rev-vdW-DF2 run on orthorhombic SbSe [Imm2] finished: average volume per atom = 29 Å^3/atom